Computed values

At the PBEsol level, Pt3Si2 in Cmcm shows a bulk modulus of 222 GPa. According to SevenNet-0 (machine-learned potential), Au2Al2SeS3 in P1 has a bulk modulus of 65 GPa. At the SevenNet-0 (machine-learned potential) level, ordered Sn0.25Si1.25Ge0.5C in P3m1 shows a bulk modulus of 122 GPa. At the LDA level, BiCo in P63/mmc shows a bulk modulus of 137 GPa. At the HSE06 level, SnZnRh in F-43m shows a bulk modulus of 120 GPa. According to PBEsol, Rh5Ti3 in P4/mmm has a bulk modulus of 213 GPa. According to r²SCAN, Ag3Ge in Pm-3m has a bulk modulus of 97 GPa. At the PET-OMAD-S (machine-learned potential) level, ordered Mg0.25Zn0.75S0.5Te0.5 in Amm2 shows a bulk modulus of 55 GPa.